DFT results

Cr3Si-type Nb<sub>3</sub>Sb, relaxed using the r2SCAN functional
functional: r2SCAN meta-GGA
ballistic conductance per unit area across the (001) plane: 0.228 ×10¹⁵ S/m²
ballistic conductance per unit area across the (110) plane: 0.237 ×10¹⁵ S/m²
ballistic conductance per unit area across the (111) plane: 0.245 ×10¹⁵ S/m²

wurtzite GaN with charge-compensating vacancies on 4.17% of cation sites and 4.17% of N sites, no applied stress, Ga<sub>46</sub>N<sub>46</sub> supercell, polarity inversion in 48 f.u. via the lowest-energy unconstrained route found
functional: r²SCAN+rVV10
remark: not checked against measurements
switching barrier E<sub>b</sub>: 88.9 meV per formula unit

aqueous cleavage of the Si-N bond of SiF3-N(SiH3)2 (a cluster model of silicon nitride) by HO2⁻ (keeping its O-O bond), 3 extra explicit H2O, [etchant] = 1 M, associative pathway
functional: ωB97M-V/C-PCM//B3LYP-D4
remark: this method missed its lab check; no saddle was found, so a constrained structure stands in for it; in ωB97M-V/SMD it lies below a neighboring minimum, so is no barrier from that side
Gibbs free energy of the first transition state (Si-O bond formation) relative to the separated reactants at 25 °C: 25.3 kJ mol⁻¹

4H-CSi, (V<sub>Si</sub> + C<sub>Si</sub>) complex, 4H polytype, charge -3, spin 1/2, on the hexagonal site of Si and the quasi-cubic site of Si, about Cs symmetry, nucleus: C with 1 C at 1.67 Å and 3 Si at 1.92 to 1.94 Å, 2.6 Å from the atom with the most spin, mean of 2 alike
functional: r²SCAN on HSE06 geometries
remark: in a test radical the isotropic part was over 25% off the all-electron value
isotropic ¹³C hyperfine coupling constant: 17.3 MHz
dipolar ¹³C hyperfine coupling constant T (A∥ = a<sub>iso</sub> + 2T): 1.88 MHz

α-quartz SiO2 [P3221], As on Si's site next to P on Si's site, charge +1, spin 1/2, about C1 symmetry, nucleus: O with 1 P at 1.53 Å and 1 Si at 1.66 Å, 4.32 Å from the atom with the most spin
functional: HSE06 hybrid DFT
remark: this charge is never the stable one
net p-electron spin within the atom's projector augmented-wave sphere: 0.015 electrons

1.0×10²¹ cm⁻³ As-doped SiC (polytype 4H, P63mc, C-site dopant fraction 2.08%), periodic neutral impurity centers of 3m symmetry, hexagonal site with a first shell of 4 Si, pristine r2SCAN lattice vectors, non-SOC calculation
functional: r2SCAN meta-GGA
remark: the same calculation in HSE06 missed its lab check; another form is close in energy, and other methods may prefer it; the Fermi level is uncertain
Fermi energy measured from the top of the valence band: 2.801 eV

TiN(111), with a full layer of O in the places of the next N, after adsorbing 19.4 F per nm², removal of one surface atom as TiF3(g), simulation cell with a 0.93 nm² cross-section parallel to the surface
functional: rev-vdW-DF2//r²SCAN+rVV10
remark: not checked against measurements; a rebuilt layer, which a real surface needn't reach; an upper bound
lowest-energy removal cost among the sites examined, any ligands taken off the surface: 3.21 eV

O vacancy near the amorphous-Al<sub>2</sub>O<sub>3</sub>/bixbyite-In<sub>2</sub>O<sub>3</sub>(001) interface, 4.7 Å into the bixbyite In2O3 from interface 1, at a site bonded to 4 In
functional: TASK
remark: one site in one model; shallow levels aren't counted
thermodynamically stable charge state q at E<sub>F</sub> = E<sub>v</sub> of bixbyite In<sub>2</sub>O<sub>3</sub>: 2 e
net charge of the most stable defect state when E<sub>F</sub> coincides with E<sub>C</sub> of bixbyite In<sub>2</sub>O<sub>3</sub>: 0.00 e